Simulation summary

PBEsol predicts that a (11$\bar{2}$0)-oriented surface of strontium chromium fluoride SrCrF$_6$ [R$\bar{3}$m] (thickness t = 10.7 Å) has a work function of 7.0 eV.

r²SCAN predicts that a (100)-oriented surface of Hf-Pd-Cu compound HfPd$_2$Cu [I4/mmm] (thickness t = 7.9 Å) has a work function of 4.3 eV.

PBEsol gives a (100)-oriented surface of Ag-Cu-Al compound AgCu$_2$Al$_2$ [P4/mbm] (thickness t = 10.7 Å) a work function of 4.5 eV.

HSE06 gives an atomically thin sheet of Sn$_2$Te$_2$Se a work function of 4.9 eV.

r²SCAN predicts that a (101)-oriented surface of W-Ir-Al compound WIr$_5$Al$_4$ [P4/mmm] (thickness t = 11.4 Å) has a work function of 4.0 eV.

SCAN+rVV10 gives a film with its surfaces parallel to the (10$\bar{1}$0) planes of iron diboride (FeB$_2$) (ca. 10 Å thick, outermost iron exchanged for cobalt) a work function of 4.8 eV.

HSE06 predicts that a (100)-oriented surface of Ag-Zn-Sn compound Ag$_2$Zn$_2$Sn [P4/mbm] (thickness t = 7.8 Å) has a work function of 4.3 eV.

HSE06 gives the (001) surface of V3Mo [Cmcm] (8.6 Å film) a work function of 4.9 eV.

PBEsol gives Ti$_2$V$_2$C$_3$N(11$\bar{2}$0) [R$\bar{3}$m] (thickness t = 4.4 Å) a work function of 4.1 eV.

r2SCAN+SOC gives a (100)-oriented surface of lanthanum aluminum germanide La$_8$Al$_2$Ge [C2/m] (thickness t = 8.8 Å) a work function of 2.7 eV.

LDA gives Ta$_2$CN(11$\bar{2}$0) [P$\bar{6}$m2] (thickness t = 4.5 Å) a work function of 4.0 eV.

EV93 predicts that a film with its surfaces parallel to the (110) planes of Mn-Fe-Co compound Mn$_2$Fe$_3$Co$_2$ (≈11-Å-thick layer with the outermost Co substituted by Ni, indices in the ordered crystal's lattice basis) has a work function of 4.0 eV.

r²SCAN gives a (100)-oriented surface of Ag-Cu compound Ag$_3$Cu$_4$ [I4/mmm] (thickness t = 4.2 Å) a work function of 4.1 eV.

LDA predicts that the (001) surface of AuHgS [C2/m] (6.5 Å film) (remark: doubtful) has a work function of 5.1 eV.

MS-B86bl predicts that a film with its surfaces parallel to the (001) planes of barium tin copper selenide BaSnCuSe$_3$ (≈9-Å-thick layer with the outermost Se substituted by Te, indices in the ordered crystal's lattice basis) has a work function of 4.7 eV.

PBEsol gives a (11$\bar{2}$0)-oriented surface of titanium gallium aluminum nitride Ti$_4$GaAlN$_2$ [P$\bar{6}$m2] (thickness t = 7.4 Å) a work function of 3.4 eV.